Calculated properties

VIr3Ga2 [P4/mmm] | r²SCAN | cell volume per atom: 14 Å³ per atom
LiTcBr6 [C2/m] | r2SCAN+rVV10 | cell volume per atom: 27 Å³ per atom
CaMn5P3 [Cmcm] | r²SCAN | cell volume per atom: 15 Å³ per atom
FrGa(SO4)2 [P-3] | r²SCAN | cell volume per atom: 15 Å³ per atom
TlSrPO4 [P21/m] | r2SCAN+rVV10 | cell volume per atom: 17 Å³ per atom
ScIrAl5 [P4/mmm] | r²SCAN | cell volume per atom: 17 Å³ per atom
ordered Sr3As1.5P0.5 [P2_1/c] | r2SCAN+rVV10 | cell volume per atom: 34 Å³ per atom
Ag4RhF7 [C2/m] | r²SCAN | cell volume per atom: 14 Å³ per atom
C14H16N4S2Si [P-1] | r2SCAN+rVV10 | cell volume per atom: 10 Å³ per atom
ordered V3W0.5Mo1.5 [P2_1/m] | r²SCAN | cell volume per atom: 14 Å³ per atom
Pd8SnBi2 [Immm] | r²SCAN | cell volume per atom: 18 Å³ per atom
YMnInS3 [Pnma] | r2SCAN+rVV10 | cell volume per atom: 25 Å³ per atom